1. the aqueous cleavage of the Ti-O bond of Ti(OSiH3)2(OH)-OSiH3 (a cluster model of a silicate of Ti) by HF2⁻, 3 further explicit waters, etchant at 1 mol/L, a path on which the metal first binds the new group: r2SCAN-D4/SMD//B3LYP-D4 (remark: this method missed its lab check; no saddle was found, so a constrained structure stands in for it; includes the metal's uptake of water; the metal may hold too few waters; forms with a further bridge, which can be much lower, were left out) G(TS4) − G(separated reactants) for Ti-O cleavage at 25 °C -9.1 kJ/mol